Rb2InGaAs2H2 in P3m1, 1/1 SL; PBEsol; cell volume per atom 24 Å³ per atom
SrPtSi2Ge in I4mm; HSE06; cell volume per atom 19 Å³ per atom
CoNiFeCu in Pmm2, 1 + 1 superlattice; EAM (force field); cell volume per atom 11 Å³ per atom
Rh3Mg2In in P4/mmm; HSE06; cell volume per atom 15 Å³ per atom